TiAgAl in I4mm; r²SCAN; θD from elastic constants 416.8 K
Al1 Cd1 In1 Se4 in I-4; PET-OMAD-S (machine-learned potential); θD from elastic constants 206.1 K
γ-MoC in P-6m2, at 10 GPa; GGA-PBEsol; θD from elastic constants 843.6 K [expt.: MoC (phase not stated) at ambient pressure: Debye temperature = 620 K]
HfMoSi in P3m1; r²SCAN; θD from elastic constants 272.2 K
Mo2 Nb1 in P-3m1; GGA-PBEsol; θD from elastic constants 429.2 K
tetragonal NiZn; GGA-PBEsol; θD from elastic constants 416.2 K
Ru1 Ti1 in Pm-3m, using the HfRu cell parameters; GGA-PBEsol; θD from elastic constants 400.0 K
Al1 Ru1 in P63/mmc, using the AlCu cell parameters; r²SCAN; θD from elastic constants 537.8 K
La1 Sr1 in P4/mmm; PET-OMAD-S (machine-learned potential); θD from elastic constants 124.4 K
ordered SnTe0.25Se0.75 in Pm-3m; GGA-PBEsol; θD from elastic constants 234.6 K
Al1 Ti1 in P-3m1; GGA-PBEsol; θD from elastic constants 530.7 K
Ag1 Cu1 Ir1 Rh1 in P3m1; GGA-PBEsol; θD from elastic constants 337.4 K
ScInN2 in R-3m; GGA-PBEsol; θD from elastic constants 594.7 K
Cu2 Ni1 Zn1 in P4/mmm; GGA-PBEsol; θD from elastic constants 417.2 K
epsilon-TiH2, under 12 GPa pressure; DFT-LDA; θD from elastic constants 551.4 K